Calculated properties

BEEF-vdW gives cubic Al2RuRh (space group Fm-3m) (same cell size and shape as RhCoAl2) a density of states within about 0.2 eV of the Fermi level of 0.263 states/eV per atom and a mean Fermi velocity of 8.579 10⁵ m/s.

DFT (LDA) predicts that hexagonal AgLi2As (space group P63/mmc) has a density of states within about 0.2 eV of the Fermi level of 0.071 states/eV per atom.